DFT results

| crystal | symmetry | method | result |
|---|---|---|---|
| CaSnCl4 | C2/m | rev-vdW-DF2 | volumetric mass density 2.910 g/cm^3; ⟨dNN⟩ 2.764 Å; a 13.47 Å; lattice parameter b 4.137 Å; unit-cell parameter c 7.267 Å; β angle of the conventional unit cell 122.1 degrees |
| ordered ScCo2Sn0.5Ge0.5 | P4/nmm, tetragonal | r2SCAN | volumetric mass density 7.755 g/cm^3; ⟨dNN⟩ 2.593 Å; a 4.278 Å; unit-cell parameter c 12.09 Å; average of the 12 shortest interatomic distances from the Co site 2.742 Å |